First-principles data

Task: estimate the GGA-PBEsol result for SnVO₄(100) surface (No. 65) (6.5 Å slab).
Answer: surface energy per unit area 0.78 J/m²

Task: estimate the GGA-PBEsol result for a (100) film of Lu2Pd2In (about 8 Å thick (on the ordered crystal's own axes), with Hf for the outermost Lu).
Answer: workfunction 4.03 eV

Task: estimate the r²SCAN result for NiTh(100) surface (No. 62) (13.9 Å slab).
Answer: surface energy per unit area 1.51 J/m²

Q: What does WC give for the neutral oxygen vacancy (next to 3 Sn) in ordered Sn₀.₇₅Si₀.₂₅O₂ (No. 65) (simulation box of 24 atoms)?
A: The computed maximum gap around the Fermi energy is 1.280 eV and the computed HOMO-LUMO gap is 1.280 eV.